Computed values

OH-terminated monoclinic HfO2(-111) (2.3 terminal and 2.3 bridging OH nm⁻²), reaction O-[C3H9Si]* + MoO2Cl2 → O-MoO2Cl* + [C3H9Si]Cl at a full inhibitor layer of (dimethylamino)trimethylsilane (bound by SiMe3(NMe2) + H* → SiC3H9* + C2H7N; 3.1 per nm²), supercell area 1.31 nm², p_gas = 10 Pa
functional: transition-state theory on ωB97M-V//r2SCAN+rVV10
remark: not checked against measurements; an unconfirmed saddle; with estimated vibrations
activation energy of the reaction from the adsorbed state, from the local Arrhenius slope at 400 °C: 0.84 eV
decadic logarithm of the rate coefficient in s⁻¹ for reaction out of the adsorbed state at 400 °C: 4.5
log10 k_r (reverse reaction, k_r in s⁻¹) at 400 °C: 0.3
base-10 logarithm of the reactive sticking coefficient, 400 °C: -9.9

low-cristobalite SiO2(101) carrying 4.9 single (non-geminal) silanols per nm², MoCl5 adsorbed on a full inhibitor layer of (dimethylamino)trimethylsilane (bound by SiMe3(NMe2) + H* → SiC3H9* + C2H7N; 2.5 per nm²), less one molecule per cell,, A = 1.63 nm² per cell
functional: transition-state theory on rev-vdW-DF2//r2SCAN+rVV10
remark: not checked against measurements; with estimated vibrations
Arrhenius activation energy of molecular desorption at 400 °C: 0.54 eV
lg(k_des/s⁻¹), molecular desorption, T = 250 °C: 11.3
lg(k_des/s⁻¹), molecular desorption, T = 400 °C: 12.5
lg(k_des/s⁻¹), molecular desorption, T = 550 °C: 13.2

clean (100) surface of TiN, reaction [I]* + Ru(EtCp)2 → EtCp* + [I]Ru(EtCp) (Ru(EtCp)2 = bis(ethylcyclopentadienyl)ruthenium) at a full inhibitor layer of iodoethane (bound by EtI → C2H5* + I*; 1.7 per nm²), supercell area 1.78 nm², p_gas = 10 Pa
functional: transition-state theory on r2SCAN+rVV10
remark: not checked against measurements; no saddle was found; the products lie above the transition state; with estimated vibrations
base-10 logarithm of the reactive sticking coefficient, 250 °C: -20.3

clean W(110) surface, reaction C4H10N* + H2 → BuNH2 + H* at a full inhibitor layer of butylamine (bound by BuNH2 → C4H10N* + ½ H2; 6.1 per nm²), supercell area 1.48 nm², p_gas = 10 Pa
functional: transition-state theory on r2SCAN+rVV10
remark: this method missed its lab check on layers' densities and losses; a higher saddle may lie on the way
log10 k_r (reverse reaction, k_r in s⁻¹) at 250 °C: 12.0
base-10 logarithm of the reactive sticking coefficient, 250 °C: -6.4